DFT results

DFT-r2SCAN predicts that Zr2Ti5N8 (#2) has a V/N of 10.7 A^3/atom.
DFT-r2SCAN predicts that SrAl2Si2 (I4/mmm) has a formation energy of -0.29 eV per atom.
PBEsol predicts that HfO2: polar orthorhombic HfO2 with 1 La, 1 O, 1 Y and 2 H added, and 2 Hf removed, in charge state −2, structure 2a4e86 has an energy relative to the starting structure of -0.77 eV.
DFT-PBE gives the (001) surface of CsPd2BiSb (#107) (differently terminated) (remark: perhaps lowered by a distortion) a surface formation energy of 0.26 J m-2.